Computed values

Hf₃TiPd₂ (No. 99) was studied in HSE06, where its lowest optical phonon at the zone centre (negative if imaginary) equals 57.87 cm⁻¹. AgHgBi2As2 (Pm) was studied in PBEsol, where its mean distance from the Ag site to its 6 nearest neighbours equals 2.853 Å.